{"formula": "the reactant complex of the gas-phase reaction Al(CH3CH(CH3)O)(CH3)2 + SiF(OSiH3)3 → Al(CH3)2F + Si(OSiH3)3(OCH(CH3)2)", "case": "singlet; second reactant: a molecular model of a fluoride; surface modeled: silica", "xc": "ωB97X-D3(BJ)", "Al–O distance (bond broken in the reaction) [Å]": 1.88, "Mayer bond order (MBO) of the Al–O bond cleaved during the reaction": 0.55, "Si–F distance (bond broken in the reaction) [Å]": 1.67, "Mayer bond order (MBO) of the Si–F bond cleaved during the reaction": 0.97, "d(Al–F) for the bond formed by the reaction [Å]": 4.14, "MBO of the Al–F bond that forms in the reaction": 0.00}
{"formula": "Si", "case": "Fe interstitial defect, neutral charge state, spin magnetic moment 2 μ_B", "xc": "PBEsol", "remark": "from a small supercell, whose images affect the defect strongly", "interatomic separation r(Fe-Si) for the 4 Si atoms closest to Fe [Å]": 2.39, "k_stretch(Fe–Si) for the 4 nearest Si atoms [eV/Å²]": 3.1, "d(Fe–Si) for the 5th–10th nearest Si atoms [Å]": 2.71, "k_stretch(Fe–Si) for the 5th–10th nearest Si [eV/Å²]": 0.7}
{"formula": "wurtzite GaN with Sc on 41.7% of the cation sites", "case": "stress-free, one quasi-random Ga28Sc20N48 cell, uniform polarization reversal through the layered hexagonal structure", "xc": "PBEsol", "remark": "not checked against measurements", "polarization reversal barrier [meV per formula unit]": 119.0, "reaction energy of polarization switching, E_final − E_initial, without dopant rearrangement [meV per formula unit]": -1.3}
{"formula": "the gas-phase dissociative ionization e⁻ + InMe2(SMe) → InMe2 + SMe⁺ + 2 e⁻", "xc": "r2SCAN-D4//ωB97X-D3(BJ)", "remark": "not checked against measurements", "thermochemical reaction threshold ΔE(0 K) [eV]": 12.08}
{"formula": "gas-phase ion-pair formation e⁻ + WMe5 → WMe4⁺ + CH3⁻ + e⁻", "xc": "ωB97M-V//ωB97X-D3(BJ)", "remark": "not checked against measurements", "thermochemical reaction threshold ΔE(0 K) [eV]": 8.24}
{"formula": "ruthenium (0001) surface with adsorbed PF3", "case": "lateral cell area: 1.02 nm²", "xc": "rev-vdW-DF2", "work function Φ at 1.0 nm⁻² [eV]": 5.47, "Δq_Bader per adsorbate (mean, negative for electron gain) at 1.0 nm⁻² [e]": -0.08, "work function Φ at 2.0 nm⁻² [eV]": 5.59, "Δq_Bader per adsorbate (mean, negative for electron gain) at 2.0 nm⁻² [e]": -0.07, "work function Φ at 2.9 nm⁻² [eV]": 5.68, "Δq_Bader per adsorbate (mean, negative for electron gain) at 2.9 nm⁻² [e]": -0.06}
{"formula": "initially bare TiN(100), after adsorbing 2.8 F per nm²", "case": "reaction HF(g) → F(surface) + 1/2 H2(g), 0.71 nm² cell", "xc": "rev-vdW-DF2//r2SCAN+rVV10", "remark": "not checked against measurements", "average ΔE of reaction over the coverage range from zero to the present coverage [eV]": -1.57}
{"formula": "gas-phase dissociation InMe2(NEtMe) → InMe(NEtMe) + CH3", "xc": "r2SCAN-D4//ωB97X-D3(BJ)", "remark": "not checked against measurements", "BDE at 0 K [eV]": 2.40}
{"formula": "monoclinic HfO2", "sg": "P2_1/c", "case": "Cr replacing Hf, spin state with total moment 3 μB for defect charge -1 and 4 μB for defect charge -2", "xc": "HISS + one-dimensional multiphonon theory with HSE06 coupling", "remark": "one vibration describes it poorly; other routes probably dominate; such values missed their lab check badly, and real capture can be far faster", "σ_n(T = 300 K) for direct multiphonon capture of an electron at a defect of charge -1 [cm²]": 1.1e-17}
{"formula": "the reaction AlClI3* → AlClI2* + I* on Al/Ni-terminated NiAl(110)", "xc": "optB88-vdW//rev-vdW-DF2", "remark": "the same calculation in rev-vdW-DF2 missed its lab check; an adsorbate has partly split; the saddle has no imaginary mode on a rigid slab; the top lies below the separated reactants or products", "activation energy (E_a) relative to the adsorbed reactant state [eV]": -0.01}
{"formula": "ZnInGaO4", "sg": "R3m", "case": "As replacing In, ordered cell, defect charge +2, defect density 1e20 cm⁻³, scattering by free carriers not included", "xc": "PBEsol (partly with r2SCAN force constants) + T-matrix and Boltzmann transport", "remark": "the same calculation in r2SCAN missed its lab check on dopants that give free carriers; the defect's scattering is probably a little low; the real, disordered material conducts heat much less well", "lattice thermal conductivity perpendicular to the c axis at room temperature [W/mK]": 21.8, "phonon thermal conductivity parallel to the c-axis at room temperature [W/mK]": 16.7}
{"formula": "neutral Br atom interacting with a neutral Ag atom in vacuum", "case": "lowest-energy state found, with respect to the isolated atoms", "xc": "scalar-relativistic Hartree-Fock", "remark": "not checked against measurements", "interaction energy ΔE_int at 2.2 Å [eV]": -1.484}
{"formula": "neutral Ne atom interacting with a neutral Ta atom in vacuum", "case": "lowest electronic state found, interaction energy divided by the bare nuclear Coulomb repulsion", "xc": "scalar-relativistic r2SCAN", "remark": "not checked against measurements; lacks spin-orbit coupling, which matters here", "screening function χ at an internuclear separation of 2.4 Å": 6.25e-05, "screening function χ at an internuclear separation of 2.6 Å": 3.96e-05, "screening function χ at an internuclear separation of 2.8 Å": 2.5e-05, "screening function χ at an internuclear separation of 3 Å": 1.53e-05}
{"formula": "B2H6/NiSi(010) adsorption system, bare substrate, Pnma axes with b < a and b < c", "case": "undissociated, 0.89 molecules/nm²", "xc": "r2SCAN+rVV10", "remark": "not checked against measurements; the thin slab distorts; the surface is metastable, as it has a lower form; at best metastable, as a reacted form is lower in r2SCAN+rVV10; a bond of the surface opens", "ΔE_ads (negative means binding) [eV]": -0.86}
{"formula": "GaAs", "case": "B replacing Ga, N_defect = 1E+20 cm-3, zero defect charge", "xc": "PBEsol (partly with r2SCAN force constants) + T-matrix and Boltzmann transport", "remark": "the same calculation in r2SCAN missed its lab check", "lattice thermal conductivity at room temperature with defect scattering from the mass difference only [W/mK]": 30.9, "lattice thermal conductivity κ_L at room temperature including only the force-constant perturbation of the defect [W/mK]": 29.0}
{"formula": "β-Si3N4(0001) surface with 6.0 NH2 groups and 6.0 NH groups per nm²", "case": "etch step (*N)2(*NH)Si(OH) + HCl(g) → (*N)2SiCl(OH)···*NH2 (HCl adding across the Si-N back bond (to *NH)), 1.50 nm² slab model", "xc": "RPBE//r2SCAN+rVV10", "remark": "not checked against measurements", "pre-reaction adsorption energy (negative = favorable) [eV]": -0.24}